First-principles data

Compound & Symmetry & Case & measured & Functional & Computed lowest direct band-gap energy E_dir [eV] \\
\hline
trigonal InGaSb2 & P3m1, No. 156 & - & Ga0.5In0.5Sb (alloy, F-43m): band gap = 0.43 eV & r2SCANh & 0.185 \\
trigonal Te & P3121 & +1.5% biaxial strain in the (10-10) plane & unstrained Te (hexagonal, P3121): band gap = 0.34 eV & HSE06+D3(BJ) & 0.561 \\